Compound, Space group, Case, Theory, Remark, Result
TiP, Fm-3m, -, HSE06, -, density of states within about 0.2 eV of the Fermi energy 0.490 states/eV per atom; Fermi velocity averaged over the Fermi surface 6.848 10⁵ m/s
Sc3Te, Cmcm, on the lattice of Sc3Se, LDA, -, density of states within about 0.2 eV of the Fermi energy 0.970 states/eV per atom
Ta2Nb2CN3, Pmm2, -, optB88-vdW, -, density of states within about 0.2 eV of the Fermi energy 0.420 states/eV per atom
AlLu3C, "Pm-3m, cubic", with the lattice vectors of Sc3AlC, rev-vdW-DF2, -, density of states within about 0.2 eV of the Fermi energy 0.238 states/eV per atom
NbPdGe, I4/mmm, -, r2SCAN+rVV10, -, density of states within about 0.2 eV of the Fermi energy 0.502 states/eV per atom
RhPt2Zn, P4/mmm, -, optB88-vdW, -, density of states within about 0.2 eV of the Fermi energy 0.830 states/eV per atom; Fermi velocity averaged over the Fermi surface 4.194 10⁵ m/s
Al2PtNi, "I-4m2, tetragonal", with the lattice vectors of NiCuAl2, r2SCAN, -, density of states within about 0.2 eV of the Fermi energy 0.232 states/eV per atom; Fermi velocity averaged over the Fermi surface 8.080 10⁵ m/s; highest spin moment of any atom 0.000 Bohr magnetons
Al2MgZn2, "I4/mmm, tetragonal", -, MS-B86bl, -, density of states within about 0.2 eV of the Fermi energy 0.276 states/eV per atom
ZnGe, "P-1, triclinic", with the lattice vectors of AlGe, HSE06, -, density of states within about 0.2 eV of the Fermi energy 0.439 states/eV per atom; Fermi velocity averaged over the Fermi surface 7.769 10⁵ m/s
Al3PtLa2, "R-3m, rhombohedral", pressurized to 0.5 GPa, WC, -, density of states within about 0.2 eV of the Fermi energy 0.550 states/eV per atom
Al3PtIr2Ti3, "P-62m, hexagonal", -, HSE06, -, density of states within about 0.2 eV of the Fermi energy 0.146 states/eV per atom; GH 99.56 GPa; Young's modulus (Voigt–Reuss–Hill average) 255.2 GPa; C11 343.4 GPa; C12 150.1 GPa; C13 126.5 GPa
Ir2RuW, "Ama2, orthorhombic", -, AM05, doubtful, density of states within about 0.2 eV of the Fermi energy 0.410 states/eV per atom
Mn4Pd3Cu, P4/mmm, -, r2SCAN, not the ground state; doubtful, density of states within about 0.2 eV of the Fermi energy 0.321 states/eV per atom; degree of spin polarisation around EF -18.87 %
HfMoSn, I4/mmm, on the lattice of HfNbSn, r2SCAN, -, density of states within about 0.2 eV of the Fermi energy 0.625 states/eV per atom
Sc2SeP, R-3m, -, WC, -, density of states within about 0.2 eV of the Fermi energy 0.404 states/eV per atom; Fermi velocity averaged over the Fermi surface 5.387 10⁵ m/s
SnGe5C2, "Cmm2, orthorhombic", pressurized to 8 GPa, HSE06, doubtful: the cell's symmetry or starting geometry may have kept it from a lower structure, density of states within about 0.2 eV of the Fermi energy 0.163 states/eV per atom
HfPtZn2, F-43m, -, LDA, -, density of states within about 0.2 eV of the Fermi energy 0.386 states/eV per atom; Fermi velocity averaged over the Fermi surface 4.217 10⁵ m/s; GH 23.20 GPa; Young's modulus (Voigt–Reuss–Hill average) 66.61 GPa; C11 176.2 GPa; C12 169.3 GPa
Cu5Pt, "P-62m, hexagonal", -, HSE06, -, density of states within about 0.2 eV of the Fermi energy 0.296 states/eV per atom
ZnCuAuZr, "F-43m, cubic", -, rMS-RPBEl, -, density of states within about 0.2 eV of the Fermi energy 0.352 states/eV per atom; Fermi velocity averaged over the Fermi surface 5.599 10⁵ m/s
NiAuY, "Imma, orthorhombic", -, PBEsol, -, "density of states within about 0.2 eV of the Fermi energy 0.606 states/eV per atom; GH 50.51 GPa; Young's modulus (Voigt–Reuss–Hill average) 134.2 GPa; Drude ħω_p (rms average over x, y and z) 3.704 eV; ρ0λ averaged over transport directions 14.44 10⁻¹⁶ Ω m²; Poisson's ratio (Hill) 0.329"
GaPdHf, "P-6m2, hexagonal", -, PBEsol, -, density of states within about 0.2 eV of the Fermi energy 0.604 states/eV per atom; GH 60.90 GPa; Young's modulus (Voigt–Reuss–Hill average) 161.0 GPa; C11 278.5 GPa; C12 128.2 GPa; C13 104.7 GPa
WNb2, "I4/mmm, tetragonal", -, HSE06, -, density of states within about 0.2 eV of the Fermi energy 0.827 states/eV per atom; Fermi velocity averaged over the Fermi surface 6.007 10⁵ m/s
AgCdAu6, "Cmmm, orthorhombic", -, HSE12, -, density of states within about 0.2 eV of the Fermi energy 0.224 states/eV per atom
Pb2SiGe2, "Cm, monoclinic", -, BLYP, -, density of states within about 0.2 eV of the Fermi energy 0.165 states/eV per atom